Simulation summary

[r2SCAN+rVV10] rhombohedral Pm4S3 (No. 166): calculated density = 6.31 g/cm³, E_hull (compound itself excluded from the hull) = 25 meV per atom, density of states at the Fermi energy = 0.54 per eV per atom
[PBE] tetragonal EuBeSbH (No. 129): largest atomic magnetic moment = 6.56 μB, μ_0M_s = 1.12 T, unsigned degree of spin polarisation at EF = 68 %, magnetic energy difference ΔE = E_other − EFM (lowest-energy other order) = 4 meV per magnetic atom